According to r2SCAN molecular dynamics, the recoil ejection of SiHO from the surface of H-capped Si0.5Ge0.5(100)-(2×1) surface (one H per dimer atom) to which 3.3 O per nm² have been added (Si at z_top − 1.36 Å (z_top = highest atom), SiHO kicked as one unit along the outward normal with its shared ligands, bonded to the surface via 1 Si-Ge, 1 Si-O and 1 O-Si, A = 1.22 nm², T = 0 K, 11.79 eV recoil, single trajectory) has a magnetic moment within the SiHO's atomic spheres (at 7.86 fs) of 0.00 μB, a magnetic moment within the SiHO's atomic spheres (at 16.75 fs) of 0.00 μB, a magnetic moment within the SiHO's atomic spheres (at 28.75 fs) of 0.00 μB, a magnetic moment within the SiHO's atomic spheres (at 43.75 fs) of 0.00 μB, a magnetic moment within the SiHO's atomic spheres (at 63.25 fs) of 0.33 μB and a magnetic moment within the SiHO's atomic spheres (at 88.75 fs) of 0.41 μB.